First-principles data

At the r²SCAN+rVV10 shifted to the HSE06 gap level, K$_{3}$SiS$_{3}$ [C2/m, no. 12] shows a static refractive index n(0) of 1.93, an electronic part of the relative permittivity (ε$_{el}$) of 3.71, a refractive index n (λ = 589 nm) of 1.99, a birefringence Δn at long wavelengths of 0.056, a birefringence (λ = 589 nm) of 0.061 and an Abbe value of 21.
At the r2SCAN level, Nb2IrGa [Pmmm] shows an ε$_{2}$^inter(0.5 eV) of 41, an ε$_{2}$^inter(0.75 eV) of 46, an ε$_{2}$^inter(1 eV) of 30, an ε$_{2}$^inter(1.25 eV) of 23, an ε$_{2}$^inter(1.5 eV) of 21 and an ε$_{2}$^inter(2 eV) of 21.
According to r2SCAN, Ba6PtAu2P [R3] has a minimum barium–phosphorus bond distance d$_{min}$ of 3.17 angstrom, a minimum barium–platinum bond distance d$_{min}$ of 3.18 angstrom and a minimum barium–gold bond distance d$_{min}$ of 3.28 angstrom.
At the r²SCAN+U+rVV10 level, Pb$_{2}$MnSnBr$_{8}$ [P2/m, no. 10] shows an occupied Sn 5s band centre relative to the VBM of -5.04 eV, a Sn 5p orbital occupancy per atom of 1.4, a Br 4p orbital occupancy per atom of 5.4 and an occupied Br 4p band centre relative to the VBM of -2.34 eV.